DFT results

At the r2SCAN+rVV10 level, a surface F atom (bonded to 2 Hf; 0.4 Å below the adsorbate-free surface's top heavy atom; one of 2 alike) beside intact adsorbed SiMe3Cl on monoclinic HfO<sub>2</sub>(-111) fluorinated to 18.3 F atoms/nm² (adsorbed at a surface density of 0.76 × 10¹⁴ per cm²) (remark: the surface is metastable, as it has a lower form; a bond of the surface opens) shows a F-Hf bond length (min) of 1.98 angstrom and a distance from F to its farthest bonded Hf neighbor of 2.41 angstrom.
At the r²SCAN level, an O atom (bonded to 1 Ga and 2 Zn; 3.77 Å from the defect) at interstitial H (charge +1; as a hydroxyl; nearest metals Ga at 2.5 Å, Zn at 2.5 Å, Zn at 2.6 Å, Zn at 2.7 Å and In at 2.8 Å) in In-Ga-Zn oxide (amorphous, 1:1:4 metal atomic ratio) (remark: such values missed their lab check; a learned potential made the glass) shows a NQCC C_Q for ¹⁷O of 4.39 MHz and an electric field gradient asymmetry parameter of 0.59.
According to HSE06, interstitial oxygen in amorphous indium gallium zinc oxide (In:Ga:Zn = 5:1:6) (at a site where it rests at charge 0 as a peroxide ion, with O bonded to In at 2.20 Å, In at 2.28 Å, In at 2.55 Å, and O bonded to In at 2.23 Å, In at 2.28 Å, Zn at 2.40 Å, Fermi level at the conduction band minimum, against ½O2) (remark: a learned potential made the glass; not checked against measurements, and a related check on crystals missed; a single hole may be bound too weakly; one site in one model) has a formation energy at charge -1 of 0.82 eV.
At the LDA level, a rutile TiO<sub>2</sub>/SnO<sub>2</sub> (110) superlattice (1 cation planes alternating with 3, at zero stress, Pm space group, undistorted rutile axes ordered a ≤ b) (remark: not checked against measurements; undoped rutile TiO2 comes out much too soft) shows an avg. Ti polar shift ∥ a of 0.137 angstrom, an avg. Ti polar shift ∥ b of 0.137 angstrom, a site-averaged Ti polar displacement δ<sub>c</sub> of 0.073 angstrom and an ionic contribution to the polarization based on formal charges of 9.7 μC/cm².
At the r2SCAN ΔSCF on r2SCAN+rVV10 geometries level, a C atom (bonded to 3 H and N; one of 6 alike) of gaseous tris(dimethylamido)antimony (Sb(NMe2)3) (molecule in isolation) (remark: its lab check passed, but lacked some of these elements) shows a C 1s ionization potential (IP, relative to vacuum, aligned to one experimental line) of 290.87 eV, a C 1s BE shift from C with 4 bonded H neighbors in CH<sub>4</sub> vapor of 0.03 eV, an initial-state contribution to the C 1s core-level shift relative to C bonded to 4 H in gas-phase CH<sub>4</sub> of 0.90 eV and a C 1s final-state shift (screening part only) vs. C bonded to 4 H in CH<sub>4</sub>(g) of -0.87 eV.
At the ωB97M-V//ωB97X-D3(BJ) level, the gas-phase ligand exchange WO2Cl2 + Si2H6 → WH(O)2Cl + SiH3SiH2Cl (remark: not checked against measurements) shows a singlet TS enthalpy relative to isolated reactants (T = 298 K) of 99.6 kJ mol⁻¹.
At the PBEsol level, wurtzite AlN with In on 8.33% of the cation sites ((0001) film at -2% biaxial strain, one quasi-random Al44In4N48 cell) (remark: not checked against measurements) shows an a-axis length of 3.083 angstrom and a c-axis length of 5.107 angstrom.
At the LDA level, wurtzite AlN with Mg on 16.7% of the cation sites and Hf on 16.7% of the cation sites ((0001) film at 0% biaxial strain, one quasi-random Al32Mg8Hf8N48 cell) (remark: the same calculation in r2SCAN+rVV10 missed its lab check) shows an electronic dielectric constant in the basal plane of 5.14 and a high-frequency dielectric constant parallel to the c axis of 5.44.
At the LDA on r2SCAN+rVV10 geometries level, Si on the Hf sublattice at the 180° domain boundary on (010) in polar orthorhombic HfO<sub>2</sub> (Pca2_1, No. 29) (same tetragonal distortion in both domains, no polar-layer offset, q = 0, defect at nonpolar parent coordinates (0, 0, 0), 53 Å² of DW per defect) (remark: not checked against measurements) shows an absolute energy difference between the two domains of 0.002 eV.
According to rev-vdW-DF2//r2SCAN+rVV10, SiMe2(NMe2)2 adsorbed on bare Si0.5Ge0.5(100), with buckled dimers (p(2×2)) (coverage 0.82 per nm², intact) (remark: the same calculation in r2SCAN+rVV10 missed its lab check; one random arrangement of the alloy; at best metastable, as a reacted form is lower in r2SCAN+rVV10) has an adsorption energy (negative if bound) of -1.42 eV.
According to LAK on r2SCAN geometries, an O atom (neighbours Ga at 1.92 Å (which has 3 O), In at 2.16 Å (5 O), Zn at 2.19 Å (5 O), In at 2.32 Å (6 O); 3.04 Å from the defect) at an O vacancy holding one H (charge 0; as H on metal; the missing O was bonded to 2 In, 1 Ga and 1 Zn; nearest metals Ga at 1.9 Å, In at 2.4 Å, Zn at 2.5 Å, In at 2.6 Å and In at 3.6 Å) in In-Ga-Zn oxide (amorphous, 3:2:1 metal atomic ratio) (remark: a learned potential made the glass; it may ionize in a larger cell; this form is never the stable one in HSE06) has a s-like net spin within the atom's PAW radius of 0.005 electrons and a p contribution to the atom's net spin in its projector augmented-wave (PAW) sphere of 0.042 electrons.
At the LDA level, Y-substituted polar orthorhombic Hf<sub>0.5</sub>Zr<sub>0.5</sub>O<sub>2</sub> with Y on 6.25% of cation sites, having compensating vacancies on 1.56% and uncompensated vacancies on 3.12% of its O sites (fully relaxed, one Hf<sub>15</sub>Zr<sub>15</sub>Y<sub>2</sub>O<sub>61</sub> special quasirandom structure (SQS), single-domain, x_1 along the long axis and x_3 along P, with P referenced to fluorite) (remark: not checked against measurements) shows an elastic modulus C44 of 82 GPa, an elastic modulus C55 of 82 GPa and an elastic modulus C66 of 116 GPa.